Mn₄Pt₄BiSb₃ (P-43m); DFT-PBEsol; lowest optical phonon at the zone centre (negative if imaginary) 67.97 cm⁻¹
YZn2Ga2 (I4/mmm); DFT-r2SCAN; lowest optical phonon at the zone centre (negative if imaginary) 76.07 cm⁻¹